Within HSE06 on r2SCAN geometries, a Ga atom (bonded to 4 O; 2.84 Å from the defect) at an O vacancy (charge 0; the missing O was bonded to 1 Ga and 2 Zn; nearest metals Ga at 1.5 Å, Zn at 1.8 Å, Zn at 2.1 Å, Ga at 2.8 Å and Ga at 3.3 Å) in amorphous Ga-Zn oxide (Ga:Zn = 1:1) (remark: such values missed their lab check; a learned potential made the glass) is found to have a nuclear quadrupole coupling constant C_Q of ⁷¹Ga of 23.9 MHz. The N-F pair (N_{O}–F_{O}) in m-ZrO2 (charge -1, spin 1/2, on the O site with 4 Zr at a mean 2.21 Å and the O site with 3 Zr at a mean 2.09 Å, about C1 symmetry) was studied in PBEsol on HSE06 geometries, where its net unpaired spin on all fluorine atoms combined equals 0.01 electrons, its net unpaired spin on all nitrogen atoms combined equals 0.00 electrons, its net unpaired spin on all oxygen atoms combined equals 0.31 electrons and its net unpaired spin on all zirconium atoms combined equals 0.68 electrons. a 6-atom Ag cluster on Rh(111) (lowest form found, unreacted with the surface) was studied in DFT-PBEsol (remark: the same calculation in r2SCAN+rVV10 missed its lab check), where its binding energy per atom relative to isolated adatoms (positive = bound) equals 0.27 eV, its dissociation energy for loss of one atom as an isolated adatom equals 0.41 eV, its formation energy per atom with respect to bulk metal equals 0.02 eV, its cohesive energy per atom of the adsorbed cluster, including its bonding to the surface, vs. free atoms (positive = bound) equals 3.06 eV, its E_frag (4 + 2 atoms, fragments adsorbed) equals 0.62 eV and its E_frag (3 + 3 atoms, fragments adsorbed) equals 0.58 eV. gaseous GeF(hmds)⁻ (doublet, anion of: (bis(trimethylsilyl)amido)fluorogermanium) was studied in ωB97X-D3(BJ), where its zero-point energy equals 6.283 eV. Al(C2H5)3 adsorbed on Al-terminated γ-TiAl(110) precovered with 6.6 C2H5 per nm² (1.37 nm² cell) was studied in RPBE//rev-vdW-DF2 (remark: the same calculation in rev-vdW-DF2 missed its lab check on clean surfaces; the surface itself rearranges; an adsorbed state may be short-lived; it may split as it lands; may include a further rebuilding of the surface; it binds differently on the clean surface), where its ΔE_ads relative to the clean surface (positive = weaker adsorption) equals 0.25 eV. Within DFT (r2SCAN), Ru occupying Si sites at the (211) twin boundary of C11b WSi2 (one solute atom per 0.85 nm²) (remark: not checked against measurements) is found to have a Rice-Wang embrittlement energy per solute atom, signed negative for embrittlers and positive for cohesion enhancers, solute at its lowest-energy site on either fracture surface of -0.03 eV, a Δ(2γ_int), solute at its most stable site on either fracture surface of -0.01 J/m^2 and a solute segregation energy to the free surface of WSi2, substitutional bulk reference, most favourable site on either fracture surface (negative favours segregation) of -2.83 eV. the second transition state (TS2) of Ge–Si bond oxidation by the ClO⁻ anion in water, GeH(SiH3)(OH)–SiH3 SiGe model cluster (3 further explicit waters, etchant at 1 mol/L, multistep oxidation; at this point: Ge-O forms, Ge-Si breaks and O-Cl breaks) was studied in B3LYP-D4/C-PCM, where its Ge–Si distance to the leaving group equals 2.468 Å, its imaginary frequency (absolute value) equals 285 cm-1, its length of the forming Ge–O bond equals 2.827 Å and its entering group–reaction centre–leaving group angle equals 39 degrees. Within DFT (r2SCAN), substitutional Hf on the Ru site in amorphous Ru72B28 (mean over sites) (remark: not checked against measurements; a learned potential made the glass) is found to have an energy of substitution with Hf and Ru chemical potentials taken from the bulk elements of -1.31 eV. An O atom (neighbours Zn at 1.91 Å (which has 3 O), In at 2.09 Å (5 O), In at 2.10 Å (6 O); 3.07 Å from the defect) at an O vacancy with one H 3.0 Å away (charge -1; as H on metal; the missing O was bonded to 2 Ga and 1 Zn; the metals nearest to the vacant site are Zn at 1.8 Å, In at 2.0 Å, In at 2.5 Å, Ga at 3.3 Å and Ga at 3.5 Å) in amorphous In-Ga-Zn oxide (In:Ga:Zn = 2:3:1) was studied in DFT (r2SCAN) (remark: such values missed their lab check; a learned potential made the glass; metals trap two of the electrons, and in HSE06 such forms are almost never as stable as charge +1; includes a lasting rearrangement of the glass), where its ¹⁷O NMR quadrupolar coupling parameter C_Q equals 4.48 MHz and its quadrupolar asymmetry parameter η_Q equals 0.67. Dissolved Os in NiSi2 (Fm-3m) (rich limits set by the pure elements or spontaneous vacancies, ignoring other compounds) was studied in RPBE on r2SCAN geometries (remark: the same calculation in r2SCAN missed its lab check), where its activation energy for Ni-vacancy-mediated diffusion at equilibrium under Ni-rich conditions, referenced to the most stable site equals 6.15 eV and its activation energy for Ni-vacancy-mediated diffusion at equilibrium under Si-rich conditions, referenced to the most stable site equals 5.21 eV. The band of the Ga-C stretch of CH3 bonded to Ga (one mode per cell) at the reacting site after the step GaMe3 → GaMe2* + Me* on bare Mo(110) (1.1 nm² cell) was studied in DFT-PBEsol (remark: such values missed their lab check in r2SCAN+rVV10; the product may have lower forms), where its harmonic frequency ω equals 543 cm-1. In on Si's site next to Te on Si's site in diamond cubic Si (Fd-3m) (charge 0, spin 1/2, about C3v symmetry, nucleus: Si with 3 Si at 2.33 to 2.34 Å and 1 Te at 2.61 Å, with the most spin, mean of 3 alike) was studied in r2SCAN on HSE06 geometries (remark: the cell is far too small for this state), where its integrated spin magnetization in the atom's Voronoi volume equals 0.085 electrons. Within optB88-vdW//rev-vdW-DF2, the reaction Ru(Me-amd)2(CO)2* → Ru(Me-amd)2(CO)* + CO* on Ru(0001) precovered with 5.0 CH3 per nm² (1.59 nm² cell, Me-amd: N,N'-dimethylacetamidinate) (remark: the same calculation in rev-vdW-DF2 missed its lab check on clean surfaces' barriers) is found to have a reaction barrier measured from the adsorbed reactant of 0.57 eV. An In atom (in CH4InO; bonded to O and C, and to 2 O of the surface) of the adsorbed product of the step O-InMe2* + H2O → O-InMe(OH)* + CH4 (earlier: InMe3 binds at O-H and loses Me as CH4) on hydroxylated cubic bixbyite In2O3(111) (3.4 bridging OH/nm²) (coverage 0.56 per nm²) was studied in PBEsol ΔSCF on r2SCAN+rVV10 geometries (remark: not checked against measurements; the product may have lower forms), where its In 3d5/2 chemical shift with respect to In bonded to 3 C in trimethylindium (TMI) vapor equals -1.29 eV. The reaction Te-O + NH3 → Te-NH2 + H-O of one molecule with one Te-O bond in a-TeO2 (at one 1.95 Å bond picked for a low transition state, with the attacked Te bonded to 4 O, and the leaving O to 2 Te at an angle of 134° to the bond) was studied in r2SCAN on r2SCAN+rVV10 geometries (remark: barely checked against measurements; a learned potential made the glass; probably about 0.2 eV too low, to judge by coupled cluster on molecules; leaves out any barrier to the bond's final parting), where its TS energy (relative to the isolated molecule and bare glass) equals 0.91 eV and its E_a (from the molecule's lowest state next to the bond) equals 0.57 eV. Within DFT (r2SCAN), an O atom (bonded to 2 In and 1 Ga; 2.92 Å from the defect) at an O vacancy (charge 0; the missing O was bonded to 2 In and 1 Ga; nearest metals Ga at 1.7 Å, In at 1.9 Å, In at 2.4 Å, In at 3.0 Å and Ga at 3.1 Å) in a-In-Ga-O (cation ratio In:Ga = 2:1) (remark: such values missed their lab check; a learned potential made the glass) is found to have a ¹⁷O NMR quadrupolar coupling parameter C_Q of 5.36 MHz and a quadrupolar asymmetry parameter η_Q of 0.47.